Au₅CaGe₂ (Immm) by HSE => density of electronic states g(E) within roughly 0.2 eV on either side of the Fermi level 0.267 states/eV per atom
gold monoselenide (I4/m) by HSE12s => density of electronic states g(E) within roughly 0.2 eV on either side of the Fermi level 0.232 states/eV per atom
SnMoSe4 (Cm) by rev-vdW-DF2 => reflectance R at λ = 589 nm 42.97 %, refractive index at 589 nm 2.832, absorption index k at 589 nm 2.276, refractive index at 193 nm 1.052, absorption index k at 193 nm 2.137
VCr₃MgTe₈ (R3m) by HSE12 => maximum atom-resolved spin moment 3.395 μ_B